First-principles data

crystal & space group & case & functional & result & lab value \\
\hline
anti-post-perovskite V$_{3}$PN & - & - & GGA-PBEsol & density 6.09 g/cm³; energy above competing phases 3 meV/atom; states at Fermi level 0.74 per eV per atom & - \\
Sc2WO6 & P42/mnm & - & r²SCAN & density 5.82 g/cm³; energy above competing phases 9 meV/atom; cohesive energy 6.87 eV/atom & - \\
Ti$_{4}$La$_{4}$CaO$_{15}$ & P-3c1 & - & GGA-PBEsol & density 5.99 g/cm³ & - \\
TiCu$_{2}$O$_{3}$ & Pmmn & - & r2SCAN+U+rVV10 & density 5.11 g/cm³; energy above competing phases 187 meV/atom & - \\
BeGeN2 & I-42d & - & r²SCAN & density 4.95 g/cm³; energy above competing phases -158 meV/atom; cohesive energy 5.07 eV/atom & - \\
Li$_{5}$AgP$_{2}$O$_{8}$ & Pm & - & r²SCAN & density 3.32 g/cm³; energy above competing phases 24 meV/atom; cohesive energy 4.85 eV/atom & - \\
HfBaS$_{3}$ & P6$_{3}$/mmc & - & r²SCAN & density 5.41 g/cm³; energy above competing phases 33 meV/atom; cohesive energy 5.56 eV/atom & - \\
CsB$_{2}$PO$_{6}$ & Pna2$_{1}$ & no spin & r²SCAN & density 3.48 g/cm³; cohesive energy 5.83 eV/atom & - \\
InCoSc$_{2}$ & P4/mmm & - & r²SCAN & density 5.73 g/cm³; energy above competing phases -9 meV/atom; cohesive energy 4.26 eV/atom; states at Fermi level 0.44 per eV per atom & - \\
Cd$_{2}$MgRbCsTe$_{4}$ & Ima2 & - & r2SCAN+rVV10 & density 4.91 g/cm³; energy above competing phases 3 meV/atom; cohesive energy 2.75 eV/atom & - \\
CuNi$_{2}$Ba$_{2}$ & Cmce & - & r²SCAN & density 6.60 g/cm³; energy above competing phases 109 meV/atom; cohesive energy 3.37 eV/atom; states at Fermi level 0.56 per eV per atom & - \\
Pd$_{5}$Si$_{3}$ & Pbam & - & r²SCAN & density 8.78 g/cm³; energy above competing phases 140 meV/atom; cohesive energy 4.81 eV/atom; states at Fermi level 0.39 per eV per atom & - \\
Mg$_{3}$SbN & Pm-3m & - & r²SCAN & density 4.23 g/cm³; energy above competing phases -37 meV/atom; cohesive energy 3.25 eV/atom & - \\
ZnSiAs$_{2}$ & P-42c & - & r2SCAN+rVV10 & density 4.76 g/cm³; energy above competing phases 24 meV/atom; cohesive energy 3.40 eV/atom & ZnSiAs2 (chalcopyrite, I-42d): density = 4.7 g/cm³ \\
Cd$_{2}$SeS & R3m & - & r²SCAN & density 5.15 g/cm³; energy above competing phases 9 meV/atom; cohesive energy 2.68 eV/atom & - \\
Ca$_{6}$GeO$_{8}$ & Fm-3m & - & r²SCAN & density 3.53 g/cm³; energy above competing phases 71 meV/atom; cohesive energy 5.56 eV/atom & - \\